Computed values

r²SCAN+rVV10 predicts that RaAc5Sb2Te4 (P4/mmm) has a bulk modulus B_0 of 51 GPa.
r²SCAN+rVV10 gives trigonal Ga2VO4(AsO4) (P3221) a stabilization energy due to electron self-trapping of 0.79 eV and a self-trapped electron level depth of 1.71 eV.
r²SCAN+U, scaled to measurement gives trigonal NaCaAlTeO6 (P312) a r2SCAN+U-derived photon energy of Mn(II) emission of 2.41 eV.
r²SCAN+rVV10 predicts that the (010) surface of monoclinic Zn26SnTe27 (Cm) has a γ_surf of 0.39 J/m2.
r²SCAN gives monoclinic AuVO4 (C2/c) a bulk modulus B_0 of 23 GPa.
r²SCAN gives a hydrogen interstitial defect (H_i) in rhombohedral Pt4Ga3Ge4 (R-3m) a change in total magnetic moment of the cell on adding one H atom of 0.00 Bohr magnetons.
GGA-PBEsol gives antiperovskite La3AlN (Pm-3m) a formation energy per atom of -0.79 eV per atom.
r²SCAN gives the (100) surface of orthorhombic La2SiO4Te (Pbcm) a γ_surf of 0.66 J/m2.
r²SCAN+rVV10 predicts that SrMg2N2 (P-3m1) has a calculated density of 3.83 g/cm^3, a decomposition energy (negative if stable) of -42 meV per atom and a cohesive energy E_c of 3.96 eV per atom.
r²SCAN gives orthorhombic Pa2CuAu3 (Imm2) a cell volume per atom of 20.1 Å^3/atom.
r²SCAN predicts that orthorhombic KCuZrTeSe2 (Pnma) has a shear modulus μ of 19 GPa and a Young's modulus of 48 GPa.
r²SCAN predicts that the (110) surface of cubic ScZr3Ru4Te4 (P-43m) (remark: on the ScZrRu2Te2 side of (110), C next to Ru and Zr, H to Ru) has an activation barrier E_a for dissociative adsorption of CH4(g) calculated with the r2SCAN functional of 0.29 eV, an energy barrier for CH4 dissociation from the molecularly adsorbed state (r²SCAN) of 0.54 eV and a CH4 dissociation TS energy (r2SCAN) of 0.29 eV.